Computed values

(001)-oriented tetragonal Co2Mg3F12 surface (space group P-421m)
functional: r²SCAN
ΔE_ads(CO) with the XC functional of this run: -0.24 eV
bond length of adsorbed CO: 1.122 Å

(010)-oriented monoclinic SnSbF5 surface (space group Cc)
functional: r²SCAN
ΔE_ads(CO) with the XC functional of this run: -0.14 eV
bond length of adsorbed CO: 1.126 Å